Simulation summary

Formula  Space group  Functional  Volume [Å³ per atom]
NiCu3Al2  Cmmm  SevenNet-0 (machine-learned potential)  12